Computed values

Mg3RhAg (Cmcm), neutral C_{i} defect, 30-atom cell, chemical potentials of the pure elements
functional: SCAN
remark: doubtful: it includes the strain energy of another functional's geometry
formation enthalpy: 1.52 eV

Ba3ZrTi2O9 (P-3m1), neutral V_{Ti} defect, 30-atom cell, chemical potentials of the pure elements
functional: PBEsol
formation enthalpy: 15.54 eV